| Compound | Space group | System | Theory | Remark | Result |
|---|---|---|---|---|---|
| La3Al2Sn2 | Immm | (010) face, 11.4 Å slab | r2SCAN | - | work function 3.5 eV |
| Ca2PbBr6 | P-31m | (10-11) face, 9.0 Å slab | PBEsol+D3(BJ) | - | valence band maximum below the vacuum level 6.9 eV |
| TiMnO4 | P2/c | - | r2SCAN | not the ground state | maximum spin magnetic moment on a single atom 2.603 μ_B |
| SrNbNO2 | P4mm | arsenic-for-nitrogen substitution, substitution level 1/8 | r2SCAN | - | cell parameter a 3.918 Å; cell parameter along the c axis 4.797 Å; mean dopant–nearest-neighbour distance 2.345 Å; change in cell volume per atom 4.856 % |
| Sr2Zn5Ge3 | Cmm2 | - | optB86b-vdW | - | density of electronic states g(E) within roughly 0.4 eV on either side of the Fermi level 0.267 states/eV per atom |
| ScPt2Zn3 | P6/mmm | neutral scandium antisite on the zinc site, 36-atom simulation cell | r2SCAN+SOC | - | density of electronic states g(E) within roughly 0.4 eV on either side of the Fermi level 0.454 states/eV per atom |
| Sn3Si3CGe5 | Cm | phosphorus-for-germanium substitution (site 1 of 5), substitution level 1/15 | PBEsol | - | density of electronic states g(E) within roughly 0.4 eV on either side of the Fermi level 0.156 states/eV per atom |
| TaTe2 | R3m | sheet, 3 layers | HSE06+D3(BJ) | - | density of electronic states g(E) within roughly 0.2 eV on either side of the Fermi level 0.739 states/eV per atom |
| Cs4KLiFe2F12 | R-3m | - | r2SCAN | - | cell parameter a 6.336 Å; cell parameter along the c axis 30.88 Å |
| LiNbO3-type zinc metastannate | - | - | PBEsol | doubtful | static relative permittivity 16 |
| CsBeCl3 | C2/m | (110) face, 20.9 Å slab | r2SCAN+D3(BJ) | - | electron affinity (EA) 0.6 eV |
| InAl2B2As5 | R3m | Ge substituting for As (site 3 of 5), 1 in 15 | r2SCAN | - | cell parameter a 3.798 Å; cell parameter along the c axis 48.46 Å; mean dopant–nearest-neighbour distance 2.045 Å; change in cell volume per atom -0.307 % |
| NdAlGe2 | P-3m1 | - | HSE06 | - | calculated band gap 0.0 eV |
| Ti15AgC16 | Im-3m | - | r2SCAN | - | density of electronic states g(E) within roughly 0.4 eV on either side of the Fermi level 0.183 states/eV per atom |
| A15 Mo3Sn | - | gallium-for-tin substitution, substitution level 1/8 | OFR2 | doubtful: it includes the strain energy of another functional's geometry | substitution energy -0.9 eV |
| Ca6ZrSe8 | I4/mmm | bromine-for-selenium substitution (6-fold site), substitution level 1/16 | r2SCAN | - | cell parameter a 8.320 Å; cell parameter along the c axis 11.77 Å; mean dopant-site bond length (CN = 6) 3.038 Å; change in cell volume per atom -0.289 % |
| U3O8 | P-31m | - | OFR2 | - | maximum spin magnetic moment on a single atom 1.034 μ_B |
| InAlAsSb | P3m1 | Mg substituting for In (next to 1 As and 3 Sb), 1 in 8 | r2SCAN+rVV10 | - | substitution energy -0.3 eV |
| Sc3NiCu2 | Cmmm | (010) face, 6.7 Å slab | mBEEF | - | work function 3.5 eV |
| Hf2TaNbC4 | I4/mmm | chlorine-for-carbon substitution (next to 4 Hf, 1 Nb and 1 Ta), substitution level 1/16 | r2SCAN | - | substitution energy 2.1 eV |
| TiNb2Ru3 | P4/mmm | (110) face, 10.7 Å slab | PBEsol | - | surface energy γ 2.5 J/m2 |
| GaBNP | Pmc2_1 | neutral phosphorus vacancy, 32-atom simulation cell | PBEsol | - | calculated maximum bandgap in the neighbourhood of the Fermi energy 0.574 eV; calculated occupied-unoccupied gap 0.000 eV |
| Sr3V2O8 | R-3m | Ca substituting for Sr (6-fold site), 1 in 12 | r2SCAN | - | substitution energy 0.4 eV |
| LaAuBi2 | P4/nmm | Y substituting for La, 1 in 8 | SOGGA | - | density of electronic states g(E) within roughly 0.4 eV on either side of the Fermi level 0.422 states/eV per atom |
| Ti3Co2 | P4/mmm | (110) surface, 4.2 Å film | PBEsol | - | work function 4.1 eV |
| Tl2O6BrCl | R3m | - | MACE-MPA-0 (machine-learned potential) | doubtful: it relaxed to a cell whose proportions differ from the given one's by over 8% | V/N 20 Å³/atom |
| hafnium germanate | P-42_1m | silicon-for-germanium substitution, substitution level 1/4 | r2SCAN | - | cell parameter a 4.589 Å; cell parameter along the c axis 6.093 Å; mean dopant-site bond length (CN = 6) 1.830 Å; change in cell volume per atom -1.963 % |
| YbAu3 | Pmmn | - | PBEsol | doubtful | density of electronic states g(E) within roughly 0.2 eV on either side of the Fermi level 2.463 states/eV per atom |
| V2In | I4/mmm | (110) face, 4.5 Å slab | TM | - | work function 4.5 eV |
| scandium dioxide | C2/m | zirconium-for-scandium substitution, substitution level 1/8 | mBEEF | doubtful: it includes the strain energy of another functional's geometry | substitution energy 0.7 eV |
| La4SSe5 | Immm | - | PBEsol | doubtful | hole effective mass (harmonic mean over directions) 0.698 m_e |
| AgIn2AsSe2 | I-4m2 | (100) face, 10.7 Å slab | PBEsol | - | work function 4.7 eV |